Calculated properties

- bare Ru(0001) versus methylated amorphous SiO2 (a model of SiOCH), with 2.8 Si-CH3 and 1.4 OH per nm², initial uptake of bis(cyclopentadienyl)ruthenium after the inhibitor (dimethylamino)trimethylsilane (100 Pa; a layer with a one-molecule gap in each cell wherever it stays, which leaves SiOCH with none), precursor at 10 Pa: transition-state theory on rev-vdW-DF2//r²SCAN+rVV10 (no better than guessing on published processes) (remark: this method missed its lab check on sticking probabilities; first steps on ideal surfaces, not a film's selectivity; one patch of a glass that a learned potential made; the slab may have a lower form; this approach missed its lab check on selectivity; uptake on Ru(0001) may be too high; uptake on SiOCH may be too low) log10 of the relative uptake rate on Ru(0001) versus SiOCH at 150 °C 22.7, log10 of the relative uptake rate on Ru(0001) versus SiOCH at 250 °C 18.3, log10 of the relative uptake rate on Ru(0001) versus SiOCH at 350 °C 15.5